Compound & Space group & Case & Functional & Result \\
\hline
Al$_{2}$WTi$_{2}$ & No. 12 & at 10 GPa & vdW-DF & density of states within about 0.2 eV of the Fermi level 0.673 states/eV per atom \\
ScInN$_{2}$ & No. 187 & - & r2SCAN+rVV10 & energy relative to the P-3m1 order with 50% unlike pairs 27.74 meV/atom \\